DFT-HSE06 run on normal near-interfacial Ge-Ge bond in a nitrided-GeO2-on-Ge structure ((001) orientation), 0.1 Å into the amorphous GeO2 from interface 2, at a site bonded to 3 Ge + 1 O (remark: one site in one model; one charge is only metastable; not converged with the cell's size; this method missed its lab check; includes rebonding) finished: vertical level above valence band of Ge (charge -1 to 0) = 0.08 eV, relaxation energy after the vertical transition (charge -1 to 0) = 1.95 eV, mass-weighted displacement ΔQ between the charge states (0/-1) = 15.8 amu^½ Å